According to HSE06 hybrid DFT, FePt5Zn4 in P4/mmm has a calculated band-gap energy of 0.0 eV. According to r2SCAN meta-GGA, τ4-FeAl3Si2 in Pbcn has an a of 6.026 Å, a lattice constant b of 6.027 Å and a c of 9.394 Å. According to BLYP, a film, in (001) orientation, of RbTiSe2 (roughly 8 angstroms thick, using the ordered phase's crystallographic axes) has an electron affinity (EA) of 3.4 eV. According to DFT (PBEsol), Ag4CuNi4 in C2/m has a cell volume per atom of 13 A^3/atom. According to HSE06+D3(BJ), Cu2PtC6N8H6 in P-3m1 has a calculated largest eigenvalue gap in the neighborhood of the Fermi level of 3.847 eV and a calculated ε(lowest unoccupied) − ε(highest occupied) of 3.847 eV. At the r2SCAN+rVV10 level, a neutral vacant Zn site (site 1 of 4) in ordered Mg0.5Zn0.5S0.625Se0.375 in P3m1 (48-atom host supercell, chemical potentials taken from the elemental phases) shows a defect formation energy of 4.7 eV. At the HISS level, a (11-20)-oriented Ti4AuZnC2 surface in P-6m2 (7.6-Å-thick slab) (remark: doubtful: it includes the strain energy of another functional's geometry) shows a surface energy γ of 2.3 J m⁻². According to r2SCAN+SOC, substitutional In on the Mg site in MgPtCu4 in F-43m (1/4 substitution) (remark: doubtful) has a substitution energy of 0.6 eV. At the r2SCAN meta-GGA level, a (0 1 0)-oriented Ag2HgSiSe3Te surface in Cm (4.2-Å-thick slab) shows an electron affinity (EA) of 4.0 eV. At the LDA+SOC level, a nanosheet of As in P-3m1 (1 monolayer) shows a calculated smallest direct gap of 1.820 eV. Measurements on bulk As (orthorhombic, Cmce) find a band gap of 0.3 eV (approximate, electrical gap, conductivity vs temperature). According to DFT (PBEsol), Al3In2P2Sb3 in Imm2 has a hole effective mass (harmonic mean over directions) of 0.152 m_0 and a mixing energy relative to In5P2Sb3 and Al5P2Sb3 in the Imm2 structure of -4.681 meV per atom. At the r2SCAN+SOC level, a (1 1 0)-oriented Ta3Ru2Al surface in P4/mmm (6.3-Å-thick slab) shows a DOS near EF (about ±0.2 eV) of 0.693 states/eV per atom. At the vdW-DF-C09 level, a neutral vacant Fe site in ordered LaFeGe0.5Si0.5 in P4mm (simulation box of 24 atoms) shows a DOS near EF (about ±0.4 eV) of 0.927 states/eV per atom. According to HSE06 hybrid DFT, a film, in (010) orientation, of Cs2HOCl (roughly 9 angstroms thick, using the ordered phase's crystallographic axes) has a calculated smallest direct gap of 4.652 eV. According to r2SCAN meta-GGA, ordered Hf0.75Zr1.25Au2In in Amm2 has a density of 12.46 g/cm^3, an average nearest-neighbor distance ⟨dNN⟩ of 2.817 Å, an a of 7.041 Å, a lattice constant b of 10.69 Å, a c of 10.72 Å and an average nearest-neighbor distance around Hf (CN = 14) of 3.200 Å. At the mBEEF level, a neutral Al-on-Sc antisite in ScAu2Al in Fm-3m (32-atom cell) shows a DOS near EF (about ±0.4 eV) of 0.388 states/eV per atom. At the DFT (PBEsol) level, the neutral C self-interstitial in Sc5CSe4 in I4/m (30-atom host supercell, chemical potentials taken from the elemental phases) shows a defect formation energy of -0.5 eV. At the r2SCAN meta-GGA level, a (1 1 0)-oriented Si2C surface in I41/amd (4.6-Å-thick slab) shows an electron affinity (EA) of 5.2 eV. At the r2SCAN meta-GGA level, a neutral Rh-on-Ga antisite (12-fold site) in Rh2Ga5 in P-1 (simulation box of 28 atoms) shows an average nearest-neighbor outward relaxation at the defect site of -0.052 Å and a greatest distance moved by any host atom of 0.350 Å. At the DFT (PBEsol) level, Fe3Co2PtNi6 in Pm shows a DOS near EF (about ±0.4 eV) of 1.082 states/eV per atom, a spin polarization P close to the Fermi level of -44.68 %, a maximum site-projected spin moment of 2.715 μ_B and a mixing energy relative to FePtNi2 and FeCoNi2 in the Pm structure of 6.662 meV per atom. At the DFT (PBEsol) level, ordered Mg0.2Cd0.8Te in R3m shows a calculated band-gap energy of 0.9 eV. According to HSE06 hybrid DFT, a (0 1 0)-oriented IrIn2BiO8 surface in Cmmm (6.9-Å-thick slab) (remark: not the ground state) has a calculated band-gap energy of 1.6 eV. At the r2SCAN meta-GGA level, a (10-10)-oriented LaNi2Ga surface in P63/mmc (14.4-Å-thick slab) shows a DOS near EF (about ±0.2 eV) of 0.678 states/eV per atom. According to DFT (PBEsol), a (11-20)-oriented RbScHgBr6 surface in P312 (10.6-Å-thick slab) has a surface energy γ of 0.1 J m⁻².